r²SCAN run on Nb8AsP7 in No. 38, P-site S (site 4 of 5), substituted fraction x = 1/14 finished: substitutional energy = -0.3 eV
r²SCAN+rVV10 run on tetragonal silver tantalate (100) surface, d_slab = 11.0 Å finished: ionisation energy = 6.4 eV
PET-OMat-S (machine-learned potential) run on SnIn2MgO6 in No. 146, neutral Mg-on-Sn antisite, 40-site supercell, all Δμ = 0 relative to the elemental phases finished: formation enthalpy = 1.8 eV
HSE06 run on GaCrMgS4 in No. 74, S-site Br (next to 1 Cr, 2 Ga and 1 Mg), substituted fraction x = 1/16 finished: theoretical gap between the highest occupied and lowest unoccupied levels = 0.874 eV, maximum site-projected spin moment = 3.611 Bohr magnetons
r²SCAN run on PtCs2P2 in No. 63, neutral Cs monovacancy (14-fold site), 30-atom supercell (remark: doubtful: the moment doesn't fit the electron count, so bands are partly filled on this k-mesh) finished: theoretical widest band gap in the vicinity of the Fermi level = 1.247 eV, theoretical gap between the highest occupied and lowest unoccupied levels = 0.000 eV
HSE06 run on Cu6Pt5 in No. 1, neutral Pt monovacancy (site 2 of 5), platinum-rich, 33 atoms/cell (remark: doubtful: it includes the strain energy of another functional's geometry) finished: formation enthalpy = 1.3 eV
r²SCAN run on CrMo3C4 (100) surface in No. 44, d_slab = 5.7 Å finished: specific surface energy = 3.4 J m⁻²
PBEsol run on B4PAs2Sb (010) surface in No. 8, d_slab = 8.5 Å finished: conduction band minimum below the vacuum level = 4.9 eV